Simulation summary

With DFT (r2SCAN), we obtain for NbCoPd (space group Imm2) an E_form of -0.09 eV per atom. With DFT (r2SCAN), we obtain for Cd₆S₃Se₂Te (space group P3m1) an E_form of -0.74 eV per atom. With MS-PBEl, we obtain for CaNiAu (space group Imma) (remark: doubtful: it includes the strain energy of another functional's geometry) an E_form of -0.42 eV per atom. With DFT (LDA), we obtain for Cd₂Sc₃InO₈ (space group R3̄m) an E_form of -2.82 eV per atom. Calculations on Ag3InSb2 (space group I4/mmm) with r2SCAN+rVV10 (remark: doubtful: it includes the strain energy of another functional's geometry) yield an E_form of 0.15 eV per atom. With DFT (r2SCAN), we obtain for FeGeN₂ (space group P6₃/mmc) an E_form of 0.30 eV per atom. With BLYP, we obtain for Ba₂V₂O₇ (barium divanadate) (space group C2/m) (remark: doubtful: it includes the strain energy of another functional's geometry) an E_form of -2.96 eV per atom. Calculations on Sr₃SnSe₄ (space group Pm3̄m) with DFT (LDA) yield an E_form of -1.69 eV per atom.